{"formula": "lonsdaleite (carbon)", "case": "lonsdaleite-type starting structure", "xc": "TM", "remark": "doubtful: it includes the strain energy of another functional's geometry", "ΔE vs. the cubic diamond phase [meV atom⁻¹]": 22.95}
{"formula": "germanium", "sg": "P4_2/mnm", "xc": "SCAN", "remark": "doubtful: it includes the strain energy of another functional's geometry", "ΔE vs. the cubic diamond phase [meV atom⁻¹]": 113.2}